First-principles data

[r2SCAN+rVV10, averaged at 300 K] Cs2Pt3Se4 (space group Fmmm): ⟨mh*⟩ = 0.93 m₀
[r2SCAN+U] Li2MnF4 (space group I4/mmm): crystallographic density Dx = 3.20 g/cm3